First-principles data

Ba2F8Pb (Cm) was studied in HSE06, where its calculated band gap equals 4.37 eV.

HfTiN2 (P4/mmm) was studied in r2SCAN, where its plasma frequency equals 7.82 eV, its rms Fermi velocity equals 7.93 ×10⁵ m/s, its resistivity times mean free path equals 6.53 ×10⁻¹⁶ Ω m², its lowest plasma frequency equals 7.81 eV, its highest plasma frequency equals 7.82 eV and its resistivity times mean free path along best axis equals 6.42 ×10⁻¹⁶ Ω m².

Sr2YRhO6 (P21/c) was studied in r2SCAN, where its volume equals 13.6 Å³ per atom.

Within r2SCAN, LaCo2Zn (Pmma) is found to have a nearest neighbours (Co–Co) of 2.41 Å, a nearest neighbours (Co–Zn) of 2.56 Å and a nearest neighbours (La–Co) of 2.86 Å.

Within r2SCAN, LaMnN3 (C2/m) is found to have an electrons per atom (filled shells, N 2p) of 3.7 and a band centre from the valence band top (filled shells, N 2p) of -4.65 eV.

Within r2SCAN, NiPt3 (P63/mmc) is found to have a density of 18.5 g/cm³.

Within r2SCAN, BGaLaRh3 (Cmcm) is found to have a colour CIELAB (L*) of 76, a colour CIELAB (a*) of 0.00, a colour CIELAB (b*) of -1 and a colour CIELAB (C*) of 1.

Cu6NbTe8V (P-42m) was studied in r2SCAN+rVV10, where its mean Bader charge (Cu) equals 0.13 e, its mean Bader charge (Nb) equals 1.29 e, its mean Bader charge (V) equals 1.16 e and its mean Bader charge (Te) equals -0.41 e.

Within r2SCAN+rVV10, C10H10O7 (P-1) is found to have a mean Bader basin volume (C) of 8.5 Å³, a mean Bader basin volume (H) of 4.5 Å³ and a mean Bader basin volume (O) of 16.4 Å³.

Within r2SCAN, AgAl2SiSr (Imm2) is found to have a mean Bader basin volume (Sr) of 18.8 Å³, a mean Bader basin volume (Ag) of 24.8 Å³, a mean Bader basin volume (Al) of 15.4 Å³ and a mean Bader basin volume (Si) of 29.7 Å³.

C15 Ni2Pu was studied in r2SCAN, where its interband ε2 (0.5 eV) equals 95, its interband ε2 (0.75 eV) equals 71, its interband ε2 (1 eV) equals 59, its interband ε2 (1.25 eV) equals 55, its interband ε2 (1.5 eV) equals 44 and its interband ε2 (2 eV) equals 26.

Within HSE06, C6H14N4S2 (P-1) is found to have a calculated band gap of 5.57 eV.

AuGaLaNi3 (P2/m) was studied in r2SCAN, where its unscreened plasma energy of free electrons equals 4.08 eV, its least unscreened plasma energy over polarisations equals 3.37 eV, its lowest plasmon equals 13.22 eV, its plasmonic quality −ε1/ε2 at 633 nm equals 0.35, its sunlight absorbed by an opaque piece equals 37 % and its daylight through a 10 nm film equals 26 %.

Within r2SCAN+U, FeO3Ra (R3m) is found to have a volume of 13.9 Å³ per atom.

C18H12ClCu2N4O2 (Ama2) was studied in r2SCAN+rVV10, where its bulk modulus equals 22 GPa.

Within HSE06, CsMnSbCl6 (P312) is found to have a calculated band gap of 4.31 eV.